double perovskite MgLa2TiO6, +1.5% shear strain between [010] and [100] by GGA-PBEsol (remark: doubtful) → m_h* (harmonic average over directions) 1.148 m0
Tl2CsScF6 (I4/m), at 2 GPa by LAK (remark: doubtful) → m_h* (harmonic average over directions) 2.124 m0
Bi3SbS3Te3, sheet, -1% biaxial strain in its plane by GGA-PBE → m_h* (harmonic average over directions) 0.333 m0, energy relative to the unstrained structure 1.658 meV/atom, mean in-plane 2D stress (positive = tensile) -0.854 N/m
elpasolite-type Cs2AgInF6, +1.5% uniaxial strain along [001] by GLLB-SC (remark: doubtful) → m_h* (harmonic average over directions) 1.788 m0
ordered Sn0.5Ge0.5O2 (C2/m, monoclinic) by GGA-PBEsol (remark: doubtful) → m_h* (harmonic average over directions) 2.930 m0
Li2NbBiO6 (R3), -1.5% biaxial strain in the (0001) plane by r²SCAN (remark: doubtful) → m_h* (harmonic average over directions) 1.810 m0
ordered Ca0.5Sr0.5TiO3 (Amm2, orthorhombic) by GGA-PBE → m_h* (harmonic average over directions) 1.252 m0
ordered Sn1.5Ge0.5SiN4 (Pm, monoclinic), -1% biaxial strain in the (100) plane by LDA (remark: doubtful) → m_h* (harmonic average over directions) 1.481 m0